Calculated properties

Task: estimate the HISS result for a C vacancy near the interface of SiO2 on the polar faces of 4H-SiC (model 3) (3.2 Å into the 4H-SiC from interface 2, the C face, (000-1), of 4H-SiC against SiO2, at a site bonded to 4 Si) (remark: one site in one model; a nearby site is lower; a lower state of another sort isn't counted; includes a wider rearrangement of the stack; involves a charge that breaks a bond of the interface's own; the same calculation in HSE06 missed its lab check).
Answer: Hubbard U of the defect level, U_eff, with q = +1 as the middle charge state -0.45 eV

Task: estimate the DFT (r2SCAN) result for substitutional N on the O site near the interface of SiO2 on the polar faces of Al0.25Ga0.75N (interface 2, Al0.25Ga0.75N (000-1) (N face)/amorphous SiO2, d = 2.5 Å into the SiO2, site bonded to 2 Si atoms) (remark: one site in one model; the same calculation in HSE06 missed its lab check).
Answer: Hubbard U of the defect level, U_eff, with q = 0 as the middle charge state 1.22 eV

Q: What does HISS give for an In vacancy near the interface of Al2O3 on cation-terminated In0.5Ga0.5As(001) (3.3 Å into the In0.5Ga0.5As from interface 2, the lower cation-terminated (001) face of In0.5Ga0.5As against Al2O3, at a site bonded to 4 As) (remark: one site in one model; the defect moves or rebonds away from this site; not converged with the cell's size; the same calculation in HSE06 missed its lab check)?
A: The Hubbard U of the defect level, U_eff, with q = +2 as the middle charge state is -1.37 eV.

Q: What does hybrid DFT (HSE06) give for H_i near the a-ZrO2/a-Al2O3 interface (distance to interface 2 = 1.9 Å, in a-ZrO2, CN(O) = 1 at q = +1, CN(Zr) = 2 at q = -1) (remark: one site in one model; the H stays a proton, with its electrons on the stack's own atoms; this method missed its lab check)?
A: The Hubbard U of the defect level, U_eff, with q = 0 as the middle charge state is -0.82 eV.

Q: What does DFT (r2SCAN) give for O_i near the o-HfO2(100)/a-SiO2 interface (0.1 Å into the orthorhombic HfO2 from interface 1, bonded to 1 Hf + 1 O at charge +1, bonded to 1 Hf + 1 Si at charge -2) (remark: one site in one model; the same calculation in HSE06 missed its lab check)?
A: The Hubbard U of the defect level, U_eff, with q = 0 as the middle charge state is 0.73 eV and the Hubbard U of the defect level, U_eff, with q = -1 as the middle charge state is -0.91 eV.

Q: What does DFT (r2SCAN) give for In replacing As near the interface of HfO2 on In-terminated InAs(001) (8.2 Å into the InAs from interface 1, the upper cation-terminated (001) face of InAs against HfO2, site bonded to 4 In) (remark: one site in one model; includes a wider rearrangement of the stack; not converged with the cell's size; the same calculation in HSE06 missed its lab check)?
A: The Hubbard U of the defect level, U_eff, with q = +2 as the middle charge state is 0.24 eV.

Task: estimate the hybrid DFT (HSE06) result for interstitial Si near the interface of SiO2 on Si3N4 (6.6 Å into the amorphous Si3N4 from interface 2, bonded to 4 N at charge +4, bonded to 1 H + 2 N + 1 Si at charge -2) (remark: one site in one model; its rebonding leaves an atom further out short of a bond; the defect moves or rebonds away from this site; not converged with the cell's size; this method missed its lab check).
Answer: Hubbard U of the defect level, U_eff, with q = +2 as the middle charge state 1.55 eV and Hubbard U of the defect level, U_eff, with q = +1 as the middle charge state -0.42 eV

Q: What does TASK give for interstitial O near the interface of amorphous Al2O3 on amorphous InGaZn4O7 (0.3 Å into the amorphous Al2O3 from interface 2, bonded to 3 Al at charge 0, bonded to 3 Al at charge -2) (remark: one site in one model; the defect moves or rebonds away from this site; not converged with the cell's size; the same calculation in HSE06 missed its lab check)?
A: The Hubbard U of the defect level, U_eff, with q = -1 as the middle charge state is -0.27 eV.

Task: estimate the hybrid DFT (HSE06) result for interstitial H near Si3N4 on polar GaN faces (a-Si3N4/GaN(0001) (Ga face) interface 1, 2.7 Å into the a-Si3N4, 1 N bonded at q = +2, 1 Si bonded at q = -1) (remark: one site in one model; the defect moves or rebonds away from this site; the H stays a proton, with its electrons on the stack's own atoms; this method missed its lab check).
Answer: Hubbard U of the defect level, U_eff, with q = +1 as the middle charge state 3.42 eV

Task: estimate the HSE06 (relaxed in HSE06) result for an interstitially incorporated O2 molecule in amorphous gallium-zinc oxide (Ga:Zn molar ratio of 2:1) (at a void-edge site hosting molecular O2 (S = 1) at q = 0, neither O coordinated to a metal) (remark: a learned potential made the glass; not checked against measurements, and a related check on crystals missed; one site in one model).
Answer: effective two-electron correlation energy (U_eff) -0.36 eV

Task: estimate the HISS result for oxygen vacancy near the Al2O3/Si(001) interface (0.5 Å into a-Al2O3 from interface 2 (lower Si(001)/a-Al2O3 interface), site bonded to 1 Al and 1 Si) (remark: one site in one model; includes a wider rearrangement of the stack; not converged with the cell's size; a lower structure may be missing; the same calculation in HSE06 missed its lab check).
Answer: Hubbard U of the defect level, U_eff, with q = +1 as the middle charge state -1.41 eV

Task: estimate the DFT (r2SCAN) result for N on O's site near the interface of amorphous HfO2 on amorphous In3GaZn2O8 (0.5 Å into the amorphous In3GaZn2O8 from interface 1, at a site bonded to 1 Ga + 1 Hf + 1 Zn) (remark: one site in one model; includes a wider rearrangement of the stack; the same calculation in HSE06 missed its lab check).
Answer: Hubbard U of the defect level, U_eff, with q = 0 as the middle charge state 0.86 eV

Q: What does hybrid DFT (HSE06) give for an As-site vacancy near the interface of Al2O3 atop As-terminated GaAs(001) (6.5 Å into the GaAs from interface 1, the upper As-terminated (001) face of GaAs against Al2O3, at a site bonded to 4 Ga) (remark: one site in one model; the defect moves or rebonds away from this site; not converged with the cell's size; this method missed its lab check)?
A: The Hubbard U of the defect level, U_eff, with q = -1 as the middle charge state is 0.44 eV and the Hubbard U of the defect level, U_eff, with q = -2 as the middle charge state is -0.53 eV.

Q: What does DFT (r2SCAN) give for the H interstitial near the interfaces of a ZrO2/SiO2/Si(001) gate stack (2.4 Å into amorphous ZrO2 from interface 2, the first SiO2/ZrO2 interface, bonded to 1 O at charge +1 and to 2 Zr at charge -1) (remark: one site in one model; the H stays a proton, with its electrons on the stack's own atoms; not converged with the cell's size; the same calculation in HSE06 missed its lab check)?
A: The Hubbard U of the defect level, U_eff, with q = 0 as the middle charge state is -1.20 eV.

Q: What does HISS give for a Ga vacancy near the interface of Al2SiO5 on GaN(0001) (3.5 Å into the GaN from interface 1, the Ga face, (0001), of GaN against Al2SiO5, at a site bonded to 4 N) (remark: one site in one model; the defect moves or rebonds away from this site; includes a wider rearrangement of the stack; not converged with the cell's size; the same calculation in HSE06 missed its lab check)?
A: The Hubbard U of the defect level, U_eff, with q = +2 as the middle charge state is 0.64 eV and the Hubbard U of the defect level, U_eff, with q = +1 as the middle charge state is 0.10 eV.

Q: What does hybrid DFT (HSE06) give for a silicon vacancy near the interface of SiO2 with the (001) surface of relaxed Si0.5Ge0.5 (1.8 Å into the Si0.5Ge0.5 from interface 2, at a site bonded to 1 Ge + 1 O + 2 Si) (remark: one site in one model; not converged with the cell's size; this method missed its lab check)?
A: The Hubbard U of the defect level, U_eff, with q = -1 as the middle charge state is 0.45 eV.

Task: estimate the hybrid DFT (HSE06) result for N on O's site near the interface of amorphous Al2O3 on amorphous InGa3Zn2O8 (1.1 Å into the amorphous InGa3Zn2O8 from interface 1, at a site bonded to 2 Ga + 1 In) (remark: one site in one model; includes a wider rearrangement of the stack; not converged with the cell's size; an unsure charge correction; its depth differs with its charge; this method missed its lab check).
Answer: Hubbard U of the defect level, U_eff, with q = +4 as the middle charge state 0.43 eV and Hubbard U of the defect level, U_eff, with q = +3 as the middle charge state 0.21 eV

Q: What does DFT (r2SCAN) give for an Al vacancy near the interface of pseudomorphic Al0.5Ga0.5N on GaN(0001) (1.6 Å into the Al0.5Ga0.5N from interface 1, the Ga face, (0001), of GaN against Al0.5Ga0.5N, at a site bonded to 4 N) (remark: one site in one model; the defect moves or rebonds away from this site; a broken-symmetry spin state; the same calculation in HSE06 missed its lab check)?
A: The Hubbard U of the defect level, U_eff, with q = +2 as the middle charge state is -0.49 eV and the Hubbard U of the defect level, U_eff, with q = +1 as the middle charge state is 0.08 eV.

Q: What does HISS give for a Si vacancy near the interface of nitrided SiO2 on Si(110) (2.7 Å into the Si from interface 1, at a site bonded to 4 Si) (remark: one site in one model; a nearby site is lower; a lower state of another sort isn't counted; the defect moves or rebonds away from this site; includes a wider rearrangement of the stack; its rebonding leaves an atom further out short of a bond; the same calculation in HSE06 missed its lab check)?
A: The Hubbard U of the defect level, U_eff, with q = -1 as the middle charge state is -0.21 eV.

Q: What does TASK give for Zn on Si's site near the interface of amorphous SiO2 on amorphous InGaZnO4 (model 2) (1.6 Å into the amorphous SiO2 from interface 2, at a site bonded to 4 O) (remark: one site in one model; includes a wider rearrangement of the stack; involves a charge at which the stack's own anions bond to each other; not converged with the cell's size; the same calculation in HSE06 missed its lab check)?
A: The Hubbard U of the defect level, U_eff, with q = +1 as the middle charge state is 0.90 eV and the Hubbard U of the defect level, U_eff, with q = 0 as the middle charge state is 0.43 eV.

Task: estimate the TASK result for H_i near the o-HfO2(100)/a-Al2O3 interface (distance to interface 1 = 3.5 Å, in a-Al2O3, CN(O) = 1 at q = +1, CN(Al) = 2 at q = -1) (remark: one site in one model; its depth differs with its charge; the same calculation in HSE06 missed its lab check).
Answer: Hubbard U of the defect level, U_eff, with q = 0 as the middle charge state -3.61 eV

Task: estimate the DFT (r2SCAN) result for a Ge vacancy near the interface of SiO2 on relaxed Si0.25Ge0.75(001) (3.3 Å into the Si0.25Ge0.75 from interface 2, at a site bonded to 3 Ge + 1 Si) (remark: one site in one model; a nearby site is lower; a lower state of another sort isn't counted; the same calculation in HSE06 missed its lab check).
Answer: Hubbard U of the defect level, U_eff, with q = 0 as the middle charge state 0.35 eV, Hubbard U of the defect level, U_eff, with q = -1 as the middle charge state 0.46 eV and Hubbard U of the defect level, U_eff, with q = -2 as the middle charge state 0.40 eV

Q: What does TASK give for H_i close to the Ge(110)–GeO2 boundary (4.8 Å from interface 2 in a-GeO2, bonded to 1 O for q = +1 and to 1 O for q = -1) (remark: one site in one model; the H stays a proton, with its electrons on the stack's own atoms; its depth differs with its charge; the same calculation in HSE06 missed its lab check)?
A: The Hubbard U of the defect level, U_eff, with q = 0 as the middle charge state is -0.58 eV.

Task: estimate the HISS result for O_i near the a-Al2O3/a-SiO2 interface (inside the amorphous Al2O3 film, 2.0 Å off interface 1, +1 state bonded to 1 aluminum and 1 oxygen, -2 state bonded to 3 aluminum) (remark: one site in one model; includes a wider rearrangement of the stack; not converged with the cell's size; its depth differs with its charge; the same calculation in HSE06 missed its lab check).
Answer: Hubbard U of the defect level, U_eff, with q = 0 as the middle charge state 1.05 eV and Hubbard U of the defect level, U_eff, with q = -1 as the middle charge state -0.28 eV